Simulation summary

## Mo_4 on unpassivated Si(100) p(2×2) (buckled-dimer reconstruction), lowest-energy structure found, unreacted with the surface
r2SCAN+rVV10 results
remark: this method missed its lab check; an atom lies within the surface; the intact adatom is only metastable; a much lower form may have been missed; rests on an intact structure that is metastable against reacting with the surface; the flat form isn't level
cluster binding energy per atom vs. separated adatoms on the surface (positive = bound): 0.64 eV

## a 5-atom Sb cluster on bare Ge(100), with buckled dimers (p(2×2)), lowest form found, unreacted with the surface
DFT (PBEsol) results
remark: the same calculation in r2SCAN+rVV10 missed its lab check; may include a change of the surface itself; the intact adatom is only metastable
cluster binding energy per atom vs. separated adatoms on the surface (positive = bound): 0.44 eV
adatom detachment energy (one atom, final state an isolated adatom): -0.10 eV

## In_3 cluster on the clean distorted cubic TaN(100) surface, lowest-energy structure found, unreacted with the surface
r2SCAN+rVV10 results
remark: this method missed its lab check; the slab's magnetism may be an artefact; a soft, vacancy-free slab, unlike the real crystal
cluster binding energy per atom vs. separated adatoms on the surface (positive = bound): 0.24 eV
adatom detachment energy (one atom, final state an isolated adatom): 0.43 eV
average binding energy per atom of the supported cluster, free-atom reference (positive = bound): 2.70 eV

## cluster of 3 copper atoms on hydroxylated monoclinic HfO2(-111) with 2.3 terminal OH per nm² and 2.3 bridging OH per nm², lowest-energy structure found, unreacted with the surface
r2SCAN+rVV10 results
remark: this method missed its lab check
cluster binding energy per atom vs. separated adatoms on the surface (positive = bound): 0.94 eV
adatom detachment energy (one atom, final state an isolated adatom): 0.89 eV

## a 3-atom Zn cluster on α-cristobalite SiO2(101) with 4.9 single silanols per nm², lowest form found, unreacted with the surface
DFT (PBEsol) results
remark: the same calculation in r2SCAN+rVV10 missed its lab check
cluster binding energy per atom vs. separated adatoms on the surface (positive = bound): 0.19 eV
adatom detachment energy (one atom, final state an isolated adatom): 0.42 eV
E/atom above the bulk metal: 1.33 eV
average binding energy per atom of the supported cluster, free-atom reference (positive = bound): 0.25 eV

## Bi_3/(2×1)-O/W(110) (θ_O = 0.5 ML, O at 3-fold hollow sites), lowest-energy structure found, unreacted with the surface
RPBE results
remark: the same calculation in r2SCAN+rVV10 missed its lab check
cluster binding energy per atom vs. separated adatoms on the surface (positive = bound): -0.05 eV
adatom detachment energy (one atom, final state an isolated adatom): -0.09 eV
average binding energy per atom of the supported cluster, free-atom reference (positive = bound): 2.28 eV

## Ag_2 adsorbed on C54-phase TiSi2(001), clean surface, minimum-energy geometry found, adsorbate–surface reaction allowed
RPBE results
remark: the same calculation in r2SCAN+rVV10 missed its lab check; may include a change of the surface itself; it reacts with the surface, and a lower structure may well be missing; the thin slab distorts; the surface is metastable, as it has a lower form
cluster binding energy per atom vs. separated adatoms on the surface (positive = bound): -0.30 eV
E/atom above the bulk metal: 0.30 eV
average binding energy per atom of the supported cluster, free-atom reference (positive = bound): 1.71 eV

## cluster of 6 Mn atoms on a single layer of 1T-HfS2, lowest-energy structure found, unreacted with the surface
rev-vdW-DF2 results
remark: the same calculation in r2SCAN+rVV10 missed its lab check
cluster binding energy per atom vs. separated adatoms on the surface (positive = bound): -0.20 eV
adatom detachment energy (one atom, final state an isolated adatom): -0.05 eV
average binding energy per atom of the supported cluster, free-atom reference (positive = bound): 2.47 eV
fragmentation energy, N → 4 + 2 atoms, both fragments adsorbed: 0.86 eV
fragmentation energy, N → 3 + 3 atoms, both fragments adsorbed: 0.15 eV

## cluster of 2 Rh atoms on Al(111), minimum-energy geometry found, adsorbate–surface reaction allowed
r2SCAN+rVV10 results
remark: this method missed its lab check; it reacts with the surface, and a lower structure may well be missing
cluster binding energy per atom vs. separated adatoms on the surface (positive = bound): 0.32 eV

## 3-atom Re cluster on the hydroxylated α-Al2O3(0001) surface (bridging OH density 15.3 nm⁻²), lowest-energy structure found, unreacted with the surface
rev-vdW-DF2 results
remark: the same calculation in r2SCAN+rVV10 missed its lab check
cluster binding energy per atom vs. separated adatoms on the surface (positive = bound): 2.92 eV
E/atom above the bulk metal: 4.55 eV
average binding energy per atom of the supported cluster, free-atom reference (positive = bound): 3.53 eV